Computed values

We ran r²SCAN on AuSr3Zn3 (space group No. 12) and found that its calculated energy band gap is 0.00 eV.

When BaCaSn (space group No. 62) is calculated with GW (G0W0 from r²SCAN), the calculated energy band gap is 0.75 eV.

We ran HSE on Cu3Mn3O8 (space group P4332) and found that its calculated energy band gap is 0.71 eV.

We ran HSE on Ca3CdN (space group No. 221) and found that its calculated energy band gap is 0.47 eV.

We ran GW (G0W0 from r²SCAN) on SrV2F6 (space group P-31m) and found that its calculated energy band gap is 4.73 eV.

When Br7Pu2Tl2 (space group No. 65) is calculated with HSE, the calculated energy band gap is 0.00 eV.

We ran HSE on GaLu3Se2 (space group No. 71) and found that its calculated energy band gap is 0.00 eV.

We ran HSE on K2CrPN4 (space group I-4) and found that its calculated energy band gap is 0.59 eV.

We ran r²SCAN on Rh4Sc5Si10 (space group No. 127) and found that its calculated energy band gap is 0.00 eV. In the lab, it shows a band gap of 0 eV (a metal, no gap).

When KMg3AlSi3O10(OH)2 (space group P1) is calculated with HSE, the calculated energy band gap is 6.13 eV.

We ran HSE on RbK2UF6 (space group R3) and found that its calculated energy band gap is 1.57 eV.

We ran HSE on F8MoNaSn2 (space group No. 2) and found that its calculated energy band gap is 3.42 eV.